DFT results

PrRe2Al2C (P4/mmm), gap: HSE06, wavelength: 300, period: 100, width: 30, height: 150
functional: Meep, on r²SCAN
WGP extinction ratio at λ = 300 nm: 28.1 dB
wire grid polariser transmission at 300 nm: 55 %